Calculated properties

## TbCl2F (C2/c)
r²SCAN results
volume: 20.7 Å³/atom